When Mg2Ti3O8 (R-3m) is calculated with HSE06, the modulus of elasticity (HSE06) is 169 GPa, the G_HSE06 is 68 GPa, the bulk modulus calculated with the HSE06 hybrid functional is 107 GPa and the E/ρ is 47.8 GPa cm³/g.

When orthorhombic Al4GeO8 (Cmm2, No. 35) is calculated with HSE06, the modulus of elasticity (HSE06) is 332 GPa, the G_HSE06 is 135 GPa and the K0 is 203 GPa.

When orthorhombic Ge2O6Si (Pnnm, No. 58) is calculated with HSE06, the modulus of elasticity (HSE06) is 425 GPa, the shear modulus G is 171.6 GPa and the bulk modulus calculated with the HSE06 hybrid functional is 272 GPa.

We ran HSE06 on rhombohedral Cr6Lu2MoN9 (R-3, No. 148) and found that its modulus of elasticity (HSE06) is 444 GPa, its shear modulus G is 184.4 GPa and its bulk modulus calculated with the HSE06 hybrid functional is 249 GPa.

We ran HSE06 on Be7Mn2O11 (P21) and found that its modulus of elasticity (HSE06) is 241 GPa, its G_HSE06 is 99 GPa, its bulk modulus calculated with the HSE06 hybrid functional is 140 GPa and its E/ρ is 64.5 GPa cm³/g.

We ran HSE06 on rhombohedral Al6Ni6O18PtSr (R-3, No. 148) and found that its modulus of elasticity (HSE06) is 270 GPa, its G_HSE06 is 108 GPa and its K0 is 182 GPa.

We ran HSE06 on rhombohedral Ni3Pt2Cm4Hf5Ge4As2F10 (R3m, No. 160) and found that its modulus of elasticity (HSE06) is 119 GPa, its G_HSE06 is 44 GPa, its bulk modulus calculated with the HSE06 hybrid functional is 130 GPa and its specific acoustic impedance is 44.9 MRayl.

We ran HSE06 on rhombohedral Al6MoO12 (R-3, No. 148) and found that its modulus of elasticity (HSE06) is 413 GPa, its G_HSE06 is 168 GPa and its K0 is 258 GPa.